First-principles data

Crystal; Space group; Case; Functional; Remark; Result
As3GaIn3Sb; Pm; +1.5% uniaxial strain along [001]; r2SCAN; without LO-TO splitting; top zone-centre optical mode 223 1/cm
ScRhPdCd; F-43m; -; HISS; -; calculated VBM–CBM gap 0.00 eV